Simulation summary

| Compound | Space group | Method | Remark | Mixing energy relative to PbO2 and SnO2 in the P42/mnm structure [meV atom⁻¹] |
|---|---|---|---|---|
| O8Pb3Sn | Immm | PBEsol | doubtful: the cell and its end members may not have kept one structure | 10.22 |